Computed values

formula & symmetry & system & functional & result \\
\hline
AgScSeTe & R$\bar{3}$m & on the lattice of YAgSeTe & DFT-r2SCAN & mean nearest-neighbour distance 2.819 Å; mean distance d$_{avg}$ of the 7 nearest atoms from the Sc site 3.014 Å \\
H$_{4}$TeY$_{2}$ & R$\bar{3}$m & on the lattice of La2TeH4 & DFT-PBEsol & mean nearest-neighbour distance 2.452 Å; mean distance d$_{avg}$ of the 7 nearest atoms from the Y site 2.431 Å \\
NaCl-type barium monotelluride & - & +1.5% biaxial strain in the (001) plane, other dimensions held & DFT-r2SCAN & mean nearest-neighbour distance 3.531 Å; minimum first-shell coordination distance d$_{min}$ of Ba 3.531 Å; d$_{max}$ from Ba to its first coordination shell 3.584 Å \\
AuLaSe$_{2}$ & C2/m & on the lattice of LaAuS2 & DFT-r2SCAN & mean nearest-neighbour distance 2.469 Å; average distance from the Se site to the atoms in its nearest-neighbour shell 2.335 Å \\
CGe$_{2}$ & I$\bar{4}$m2 & on the lattice of Si2C & DFT-r2SCAN & mean nearest-neighbour distance 1.998 Å; average distance from the Ge site to the atoms in its nearest-neighbour shell 2.047 Å \\
AlLaZn & Imm2 & +2% biaxial strain in the (001) plane, other dimensions held & DFT-r2SCAN & mean nearest-neighbour distance 2.831 Å; minimum first-shell coordination distance d$_{min}$ of Zn 2.643 Å; d$_{max}$ from Zn to its first coordination shell 3.017 Å \\
GeSc2STe3 & R3m & +1% biaxial strain in the (0001) plane, other dimensions held & r2SCAN+rVV10 & mean nearest-neighbour distance 2.773 Å; minimum first-shell coordination distance d$_{min}$ of Sc 2.738 Å; d$_{max}$ from Sc to its first coordination shell 2.854 Å \\
CdIn$_{2}$O$_{6}$Si & R3 & +2.25% biaxial strain in the (0001) plane, other dimensions held & DFT-r2SCAN & mean nearest-neighbour distance 1.939 Å; minimum first-shell coordination distance d$_{min}$ of O 1.822 Å; d$_{max}$ from O to its first coordination shell 1.863 Å \\
AuCuGaAl & Cmme & on the lattice of IrCuGaAl & DFT-r2SCAN & mean nearest-neighbour distance 2.505 Å; mean distance d$_{avg}$ of the 14 nearest atoms from the Au site 2.804 Å \\
Y2ZrO5 & Cmc21 & on the lattice of Bi2ZrO5 & DFT-r2SCAN & mean nearest-neighbour distance 2.098 Å; mean distance d$_{avg}$ of the 6 nearest atoms from the Y site 2.331 Å \\
Ir$_{5}$Ru & Cmmm & +3% biaxial strain in the (001) plane, other dimensions held & DFT-r2SCAN & mean nearest-neighbour distance 2.737 Å; minimum first-shell coordination distance d$_{min}$ of Ru 2.747 Å; d$_{max}$ from Ru to its first coordination shell 2.767 Å \\
Pd$_{4}$Ru$_{2}$Sc$_{3}$Zr$_{3}$ & I4/mmm & +1.6% biaxial strain in the (110) plane, other dimensions held & DFT-r2SCAN & mean nearest-neighbour distance 2.858 Å; minimum first-shell coordination distance d$_{min}$ of Sc 2.843 Å; d$_{max}$ from Sc to its first coordination shell 3.463 Å \\